crystal; system; functional; remark; result
CH3C(O)CC(CH3)O* → CH3C(C)O* + CH3CO* step on ruthenium/silicon-terminated CsCl-type RuSi(110); -; RPBE//rev-vdW-DF2; -; Ea from the adsorbed reactant 1.55 eV
formation of surface-bound Al(CH3CH(CH2)CH3) and CH3CH(CH2)CH3 fragments from adsorbed Al(CH3CH(CH2)CH3)2 on the (111) face of Al3Sc terminated by aluminum and scandium; -; RPBE//rev-vdW-DF2; -; Ea from the adsorbed reactant 0.84 eV
the reaction H2* → 2 H* on Ru(0001) precovered with 1.3 dmbd per nm²; 1.59 nm² cell, dmbd: 2,3-dimethylbutadiene; RPBE//rev-vdW-DF2; the top lies below the separated reactants or products; "Ea from the adsorbed reactant -0.02 eV; Ea of the reverse step, with the products adsorbed apart as the reference 0.75 eV; transition-state energy referenced to the vapor-phase reactant -0.22 eV"
Rh(CH2CHCH2)(CH2CHCH)* dissociation into Rh(CH2CHCH2)* and CH2CHCH* on Rh(211); -; optB88-vdW//rev-vdW-DF2; "the same calculation in rev-vdW-DF2 missed its lab check; the saddle has no imaginary mode on a rigid slab"; Ea from the adsorbed reactant 0.18 eV
breakdown of CHOH already adsorbed on Co/Si-terminated CoSi(100) into CH* and OH*; -; RPBE//rev-vdW-DF2; -; Ea from the adsorbed reactant 0.88 eV
the reaction tmeda* → CH3N(CH3)CH2CHN(CH3)CH3* + H* on Al/Ni-terminated NiAl(110); tmeda: tetramethylethylenediamine; rev-vdW-DF2; this method missed its lab check; "Ea from the adsorbed reactant 1.18 eV; transition-state energy referenced to the vapor-phase reactant -0.27 eV"
surface dissociation step CH4* + * → CH3* + H* on Hf/N-terminated HfN(100); -; optB88-vdW//rev-vdW-DF2; "the same calculation in rev-vdW-DF2 missed its lab check; the program warned about an electronic state"; Ea from the adsorbed reactant 1.30 eV
decomposition of surface-bound H2O to surface-bound OH and hydrogen adatom on Mo(111); -; RPBE//rev-vdW-DF2; -; "Ea from the adsorbed reactant 0.56 eV; transition-state energy referenced to the vapor-phase reactant 0.15 eV"
reaction C2H2* → 2 CH* on Si-terminated hexagonal MoSi2(10-11); -; optB88-vdW//rev-vdW-DF2; "the same calculation in rev-vdW-DF2 missed its lab check; a much lower path may exist"; "Ea from the adsorbed reactant 1.67 eV; transition-state energy referenced to the vapor-phase reactant -1.00 eV"
the reaction IrCl* → Ir* + Cl* on Si-terminated IrSi(011) (axes b < a < c); -; r2SCAN+rVV10//rev-vdW-DF2; the same calculation in rev-vdW-DF2 missed its lab check; Ea from the adsorbed reactant 0.36 eV
loss of one Br atom from adsorbed SiBr3CH3 to the surface, forming SiBr2CH3* and Br*, on Si-terminated NbSi2(10-12); -; rev-vdW-DF2; "this method missed its lab check; the surface itself rearranges"; "Ea from the adsorbed reactant 0.38 eV; transition-state energy referenced to the vapor-phase reactant -0.11 eV"
the reaction CH3NH2* → CH3NH* + H* on Al/Rh-terminated RhAl(110); -; optB88-vdW//rev-vdW-DF2; the same calculation in rev-vdW-DF2 missed its lab check; "Ea from the adsorbed reactant 1.10 eV; transition-state energy referenced to the vapor-phase reactant -0.01 eV"
loss of one F atom from adsorbed SiClF to the surface, forming SiCl* and F*, on Si-terminated CoSi2(111); -; RPBE//rev-vdW-DF2; -; Ea from the adsorbed reactant 0.96 eV
dissociation step cyclo[C(CH3)(SiI2)CHCHCHCH]_ads → CpMe_ads + SiI2_ads on the PtSi(011) slab terminated by Si (bulk cell axes b < a < c); -; r2SCAN+rVV10//rev-vdW-DF2; the same calculation in rev-vdW-DF2 missed its lab check; Ea from the adsorbed reactant 1.52 eV
the reaction Ti(CH3CH(CH2)CH3)(CH3)Cl2* → Ti(CH3C(CH2)CH3)(CH3)Cl2* + H* on Al-terminated Al3Ti(110); -; r2SCAN+rVV10//rev-vdW-DF2; "the same calculation in rev-vdW-DF2 missed its lab check; may include the slab's own magnetism; further bonds break past the saddle"; Ea from the adsorbed reactant 0.83 eV
reaction CHC* → CH* + C* on N-terminated ε-TaN(10-11); -; rev-vdW-DF2; this method missed its lab check; Ea from the adsorbed reactant 2.40 eV
the reaction Si(CH3)(OC(CF3)(CHC(CF3)(O)))* → hfac* + SiCH3* on Cu(111); hfac: hexafluoroacetylacetonate; RPBE//rev-vdW-DF2; the top lies below the separated reactants or products; Ea from the adsorbed reactant -0.16 eV
reaction Al(CH3CH(CH2)CH3)(acac)* → Al(acac)* + CH3CH(CH2)CH3* on Al-terminated RuAl(100); acac: acetylacetonate; r2SCAN+rVV10//rev-vdW-DF2; "the same calculation in rev-vdW-DF2 missed its lab check; the top lies below the separated reactants or products"; Ea from the adsorbed reactant 1.14 eV
decomposition of surface-bound CH3CHCH2 to surface-bound CH2CHCH2 and hydrogen adatom on Ir(211); -; RPBE//rev-vdW-DF2; -; "Ea from the adsorbed reactant 0.24 eV; transition-state energy referenced to the vapor-phase reactant -0.85 eV"
reaction Si2Cl6* → 2 SiCl3* on Ni-terminated δ-Ni2Si(100) (axes b < a < c); -; optB88-vdW//rev-vdW-DF2; "the same calculation in rev-vdW-DF2 missed its lab check; only an estimate, as no saddle converged"; "Ea from the adsorbed reactant 0.37 eV; transition-state energy referenced to the vapor-phase reactant -0.82 eV"
loss of one H atom from adsorbed Si3H8 to the surface, forming SiH3SiH2SiH2* and H*, on Si-terminated NiSi2(111); -; rev-vdW-DF2; this method missed its lab check; "Ea from the adsorbed reactant 0.74 eV; transition-state energy referenced to the vapor-phase reactant 0.21 eV"
reaction Ti(CH3CH(CH3)O)3N* → Ti(CH3CH(CH3)O)3* + N* on N/Ti-terminated TiN(100); -; RPBE//rev-vdW-DF2; the saddle has no imaginary mode on a rigid slab; Ea from the adsorbed reactant 2.16 eV
CCCC(a) → 2 C2(a) over the Al/Ir-terminated IrAl(110) facet; -; r2SCAN+rVV10//rev-vdW-DF2; the same calculation in rev-vdW-DF2 missed its lab check; Ea from the adsorbed reactant 1.44 eV
Al(C2H5)Br2* → AlBr2* + C2H5* reaction on aluminum-terminated γ-TiAl(110); -; optB88-vdW//rev-vdW-DF2; the same calculation in rev-vdW-DF2 missed its lab check; "Ea from the adsorbed reactant 0.30 eV; transition-state energy referenced to the vapor-phase reactant -1.58 eV"